Calculated properties

mBEEF run on niobium vanadium carbide (Nb₄V₂C₃) in No. 157 finished: density of states within about 0.2 eV of the Fermi level = 0.413 states/eV per atom